According to HSE06 hybrid DFT, HgC$_{2}$NH$_{8}$Br$_{3}$ in P2$_{1}$/m has a theoretical band gap E$_{g}$ of 3.83 eV. At the HSE06 hybrid DFT level, TmBiTe$_{3}$ in P2$_{1}$/m (remark: 4f levels left out) shows a theoretical band gap E$_{g}$ of 1.46 eV. At the HSE06 hybrid DFT level, K2NiF4-type calcium orthogermanate shows a theoretical band gap E$_{g}$ of 5.09 eV. At the HSE06 hybrid DFT level, LiAgCl$_{4}$ in C2/c shows a theoretical band gap E$_{g}$ of 1.70 eV. At the r²SCAN+rVV10 level, KCu$_{2}$NbSe$_{4}$ in Ama2 shows a theoretical band gap E$_{g}$ of 1.59 eV. According to HSE06 hybrid DFT, MoHg8As7P8 in P1 has a theoretical band gap E$_{g}$ of 0.41 eV. According to r2SCAN meta-GGA, Au$_{8}$Zn$_{2}$Sb in R-3c has a theoretical band gap E$_{g}$ of 0.00 eV. According to HSE06+D3, Zn$_{2}$C$_{8}$O$_{8}$N$_{12}$H$_{20}$BrCl$_{3}$ in P1 has a theoretical band gap E$_{g}$ of 5.97 eV.